Simulation summary

Formula	Space group	Case	Functional	Remark	Result
clean Mo(110) surface	-	reaction MoO2Br2 → MoOBr2* + O*, A = 1.12 nm², P = 10 Pa	transition-state theory on optB88-vdW//r2SCAN+rVV10	r2SCAN+rVV10 missed its lab check on sticking probabilities; a higher saddle may lie on the way; a structure isn't fully relaxed; an unconfirmed saddle; the adsorbed molecule has a nearly broken bond; with estimated vibrations	log10 of the rate constant of the reaction from the adsorbed state in s⁻¹ (250 °C) 11.6
α-Al2O3	R-3c	La on Al's site next to interstitial H, charge -1	r2SCAN	such values missed their lab check	initial-state O 1s binding-energy shift from the perfect crystal (one atom 3.3 Å from the defect's centre, the lower in value of 2 sorts there) -0.68 eV; initial-state O 1s binding-energy shift from the perfect crystal (one atom 3.3 Å from the defect's centre, the higher in value of 2 sorts there) -0.30 eV; initial-state O 1s binding-energy shift from the perfect crystal (one atom 3.4 Å from the defect's centre) -0.37 eV; initial-state O 1s binding-energy shift from the perfect crystal (one atom 3.7 Å from the defect's centre, the lower in value of 2 sorts there) -0.89 eV; initial-state O 1s binding-energy shift from the perfect crystal (one atom 3.7 Å from the defect's centre, the higher in value of 2 sorts there) -0.78 eV; initial-state O 1s binding-energy shift from the perfect crystal (one atom 4.2 Å from the defect's centre) -0.71 eV
the gas-phase dissociative ionization e⁻ + WH2F3 → WHF3 + H⁺ + 2 e⁻	-	-	PBE0-D3(BJ)//ωB97X-D3(BJ)	not checked against measurements	thermochemical threshold energy at 0 K 15.74 eV
Si0.5Ge0.5(100) with coadsorbed OH (on every dimer Si) and H (on every dimer Ge) in an alternating-side pattern along the row	-	etch step (*Ge)2(*GeH)Si(OH) + HBr(g) → (*Ge)2(*GeH)SiBr + H2O(g) (HBr replacing OH), site: Si, initial bonds: O 1.66 Å, Ge 2.39 Å, Ge 2.39 Å, Ge 2.46 Å, bond broken: 1.66 Å, cell area: 1.22 nm²	rev-vdW-DF2//r2SCAN+rVV10	r2SCAN+rVV10 missed its lab check on barriers; one random arrangement of the alloy	activation barrier (from the adsorbed state) 0.54 eV; transition-state energy (relative to the separated reactants) 0.10 eV; reverse barrier (from the adsorbed products) 0.84 eV
gas-phase reaction Ni(MeCp)(allyl) → Ni(allyl) + MeCp	-	-	PBE0-D3(BJ)	-	shortest Ni-C distance to the leaving ligand in the reactant 2.059 Å; longest Ni-C distance to the leaving ligand in the reactant 2.156 Å; total Wiberg-Mayer bond order to the leaving ligand 0.86; Bader charge on the leaving ligand in the reactant -0.35 e; electronic dissociation energy to unrelaxed fragments 397 kJ/mol
monoclinic zirconia	-	Mg incorporated on the Zr sublattice, q = 0	r2SCAN	-	Bader charge of O (one atom 3.6 Å from the defect's centre) -1.31 e; Bader charge of Zr (one atom 3.7 Å from the defect's centre) 2.63 e; Bader charge of Zr (one atom 3.8 Å from the defect's centre) 2.64 e; Bader charge of O (one atom 4.6 Å from the defect's centre) -1.31 e
0°-aligned WSe2 bilayer undergoing interlayer slip from AbA-BcB to AbA-CaC stacking	-	compressive normal stress of 4 GPa across the layers, letters run bottom to top, capital letters denote anions	LDA	the same calculation in r2SCAN+rVV10 missed its lab check	width of a shear domain wall (Frenkel-Kontorova model) 2.43 nm
GaP	F-43m	S on P's site at the antiphase boundary on (110), after sliding sideways from the ideal structure, charge +1, relative to its site in the bulk	PBEsol on rescaled r2SCAN geometries (VASP)	not checked against measurements	site energy (1.0 Å from the fault's middle, beside 1 P and 3 Ga) 0.519 eV; site energy (2.9 Å from the fault's middle, beside 4 Ga) -0.059 eV
orthorhombic LuCoC2	Amm2, #38	r2SCAN-relaxed structure, a < b < c	LAK	-	product ρλ of resistivity and mean free path (constant mean free path, along a) 13.1 ×10⁻¹⁶ Ω m²; product ρλ of resistivity and mean free path (constant mean free path, along b) 34.9 ×10⁻¹⁶ Ω m²; product ρλ of resistivity and mean free path (constant mean free path, along c) 29.8 ×10⁻¹⁶ Ω m²; product ρλ of resistivity and mean free path (constant mean free path, from the conductivity's mean over directions) 21.7 ×10⁻¹⁶ Ω m²
an isolated pair of neutral Cr and Zn atoms	-	lowest electronic state found, head-on collision, by centre-of-mass energy	scalar-relativistic PBE0	not checked against measurements	distance of closest approach (at 1 eV) 2.044 Å; distance of closest approach (at 3 eV) 1.828 Å; distance of closest approach (at 10 eV) 1.537 Å; distance of closest approach (at 30 eV) 1.260 Å; distance of closest approach (at 100 eV) 0.973 Å; distance of closest approach (at 300 eV) 0.735 Å
the gas-phase ion-pair formation e⁻ + WF(OH) → WF⁺ + OH⁻ + e⁻	-	-	PBE0-D3(BJ)//ωB97X-D3(BJ)	not checked against measurements; a ground state's spin is unsure	thermochemical threshold energy at 0 K 11.56 eV
AlN(0001) with 0.75 ML NH2 + 0.25 ML NH3 on the surface Al atoms	-	reaction NH2* + butanal → N=C4H8* + H2O, surface cell area 1.00 nm²	r2SCAN+rVV10	this method missed its lab check on barriers; a higher saddle may lie on the way; a lower path may exist; other bonds change too; the polar slab has an unscreened field	transition-state energy (relative to the separated reactants) 1.55 eV
dissociation of adsorbed HCO into adsorbed CO and H on the Al/Sc-terminated Al3Sc(111) surface	-	-	harmonic transition-state theory on r2SCAN+rVV10//rev-vdW-DF2	the same calculation in rev-vdW-DF2 missed its lab check on barriers	log10 of the forward rate constant in s⁻¹ (200 °C) 4.8; log10 of the forward rate constant in s⁻¹ (300 °C) 6.6; log10 of the forward rate constant in s⁻¹ (400 °C) 7.8; log10 of the backward rate constant in s⁻¹ (300 °C, per site at unit coverages) 6.6
the reaction H2* + Cl* → HCl* + H* on Si-terminated tetragonal MoSi2(112)	-	-	harmonic transition-state theory on r2SCAN+rVV10//rev-vdW-DF2	the same calculation in rev-vdW-DF2 missed its lab check on barriers	log10 of the forward rate constant in s⁻¹ (200 °C, per site at unit coverages) -2.3; log10 of the forward rate constant in s⁻¹ (300 °C, per site at unit coverages) -0.3; log10 of the forward rate constant in s⁻¹ (400 °C, per site at unit coverages) 1.1; log10 of the backward rate constant in s⁻¹ (300 °C, per site at unit coverages) 8.5
GaN (gallium nitride)	-	P incorporated on the N sublattice neighboring F at an interstitial site, charge +3, atom: P with 2 N at 1.71 to 1.79 Å and 3 Ga at 2.15 to 2.59 Å, part of the defect	r2SCAN	-	Bader charge of P (ground state) 1.01 e
non-crystalline In–Ga–Zn oxide with [In]:[Ga]:[Zn] = 2:1:2	-	In atom (with a share of the trapped electrons; neighbours O at 2.15, 2.19, 2.32, 2.44 and 2.61 Å; nearest metal In at 2.83 Å; 2.63 Å from the defect) at interstitial H (charge -1; as a hydroxyl; nearest metals Ga at 2.3 Å, In at 2.4 Å, In at 2.6 Å, Zn at 2.7 Å and In at 2.9 Å)	r2SCAN	such values missed their lab check, which had only other elements; a learned potential made the glass; metals trap two of the electrons, and in HSE06 such forms are almost never as stable as charge +1	quadrupole coupling C_Q of ¹¹⁵In -381 MHz; field-gradient asymmetry η 0.56
oxygen vacancy (V_O) in amorphous indium gallium oxide with In:Ga = 3:1	-	number of atoms: 180, sample index: 5	HSE06 (relaxed in HSE06) + transition-state theory with r2SCAN prefactors	a learned potential made the glass; not checked against measurements; corrected for the glass's own relaxation	log10 of the defect's diffusivity in cm²/s (charge +2, at 100 °C) -21.9; log10 of the defect's diffusivity in cm²/s (charge +2, at 200 °C) -17.4; log10 of the defect's diffusivity in cm²/s (charge +2, at 300 °C) -14.5; log10 of the defect's diffusivity in cm²/s (charge +2, at 400 °C) -12.5
B2 MgTl	-	r2SCAN-optimized geometry	HSE06 + Boltzmann transport with a constant relaxation time	the same calculation in r2SCAN missed its lab check on Hall coefficients for a constant mean free path	ordinary weak-field Hall coefficient at 295 K (negative if electron-like) -0.425 ×10⁻¹⁰ m³/C
one Pt adatom on free-standing monolayer 1H-MoS2 with two S vacancies, one per face at the closest possible separation, under 6% biaxial tensile strain	-	at the highest point of the minimum-energy path through the sheet	r2SCAN+rVV10	the spin state depends on the k-mesh	Hirshfeld moment of Pt 0.13 μB; net spin moment 0 μB
the gas-phase dissociative ionization e⁻ + BCl(OtBu) → B(OtBu)⁺ (as loosely held pieces) + Cl + 2 e⁻	-	-	PBE0-D3(BJ)//ωB97X-D3(BJ)	not checked against measurements	thermochemical threshold energy at 0 K 11.42 eV
β-Si3N4	P63/m	Ge on N's site, charge +2, spin 1/2, on the N site with 3 Si at a mean 1.73 Å, about C1 symmetry, nucleus: N with 3 Si at 1.68 to 1.75 Å, 3.24 Å from the atom with the most spin	DD-PBE0 on HSE06 geometries	this charge is never the stable one	isotropic ¹⁴N hyperfine coupling a 6.13 MHz; axial ¹⁴N hyperfine coupling b (A∥ = a + 2b) 2.47 MHz; quadrupole coupling eQVzz/h of ¹⁴N -2.01 MHz; net spin on the atom (in its Voronoi cell) 0.043 electrons
substitutional La at the Ta site in an amorphous Al2O3 stack between TaN(001) electrodes with 4.8 extra O/nm²	-	mixed N/O site (5 N, 1 O), 0.8 Å from the electrode's outermost plane at interface 1, 8.0×10¹³ cm⁻²	LAK	one site in one model; includes a wider rearrangement of the stack; not checked against measurements	formation energy at the electrode's Fermi level (against double hcp La and bcc Ta) -1.62 eV
Si	Fd-3m	ordered alloy with Ti on 1 of 16 Si sites, neutral Si15Ti cell of symmetry F-43m, in tension along [111], other stresses relaxed	RPBE	not checked against measurements; earlier instabilities weren't tested	ideal tensile strength (first peak of the true stress) 15.5 GPa; engineering tensile strain at the peak stress 17.5 %; change in the ideal tensile strength from the pure host's -15.8 %
amorphous Ga2O3	-	hydroxyl's O at an O vacancy holding two H (charge +2)	HSE06 ΔSCF on r2SCAN geometries	a learned potential made the glass; without the cell's charged background, about 0.2 eV higher per unit of positive charge	core-level O 1s binding-energy shift (relative to its element's mean in the defect-free film, mean over 4 sites) 1.30 eV; core-level O 1s binding-energy shift (relative to its element's mean in the defect-free film, lowest of 4 sites) 1.10 eV; core-level O 1s binding-energy shift (relative to its element's mean in the defect-free film, highest of 4 sites) 1.62 eV
pristine NiAl(110)	-	surface Ni atom (bonded to 6 Al and 4 Ni, and to I of the adsorbate; 0.1 Å below the adsorbate-free surface's top heavy atom; one of 2 alike) beside reacted HI (split into I (on Al and Ni) and H (on Ni)), coverage = 1.08/nm2	r2SCAN on r2SCAN+rVV10 geometries	other products may be lower	Bader charge of Ni (ground state) -1.48 e; Bader charge of Ni (with the core hole, counting its charge) -0.67 e
gaseous [HfF4]2	-	-	PBE0-D3(BJ)	-	shortest Hf-F distance (centre to ligand) 1.884 Å; longest Hf-F distance (centre to ligand) 2.187 Å; intrinsic atomic orbital charge on the central Hf 1.96 e; Bader charge on the central Hf 2.85 e; distance between the two central atoms 3.513 Å
amorphous In-Ga-Zn oxide (In:Ga:Zn = 10:1:1)	-	Zn atom (bonded to 4 O; 1.94 Å from the defect) at an O vacancy (charge +2; the missing O was bonded to 2 In, 1 Ga and 1 Zn; nearest metals Zn at 1.9 Å, In at 2.3 Å, In at 2.5 Å, Ga at 2.5 Å and Ga at 3.6 Å)	HSE06 on r2SCAN geometries	such values missed their lab check; a learned potential made the glass	quadrupole coupling C_Q of ⁶⁷Zn 26.5 MHz
non-crystalline In–Ga–Zn oxide with [In]:[Ga]:[Zn] = 3:1:1	-	In atom (bonded to 5 O; to 6 O without the defect; 2.59 Å from the defect) at an O vacancy (charge 0; the missing O was bonded to 4 In; nearest metals In at 1.9 Å, In at 2.0 Å, In at 2.6 Å, In at 2.6 Å and In at 3.6 Å)	r2SCAN	such values missed their lab check, which had only other elements; a learned potential made the glass	quadrupole coupling C_Q of ¹¹⁵In -230 MHz; field-gradient asymmetry η 0.08
gas-phase dissociation InMeF(dmp) → InMeF + dmp	-	dmp: 3-dimethylaminopropyl	PBE0-D3(BJ)//ωB97X-D3(BJ)	not checked against measurements	bond dissociation energy at 0 K 3.17 eV
gaseous InMe(OiPr)⁺	-	cation of: isopropoxo(methyl)indium	ωB97M-V//ωB97X-D3(BJ)	-	ground-state spin multiplicity 1
reaction TaI5(g) + 9/2 SiH3N(CH3)2(g) → TaSi2(s) + 9/2 CH3NCH2(g) + 5/2 SiI2(g) + 9 H2(g)	-	-	ωB97M-V with measured sublimation enthalpies and rev-vdW-DF2's formation energy of the solid	this method missed its lab check	reaction enthalpy at 298 K 7.38 eV
reaction Hf(N(CH3)2)2* → Hf(CH3NCH2)(N(CH3)2)* + H* on Hf/N-terminated HfN(100)	-	-	optB88-vdW//rev-vdW-DF2	this method puts whole depositions too far uphill; the program warned about an electronic state	reaction energy (each species adsorbed separately) -0.02 eV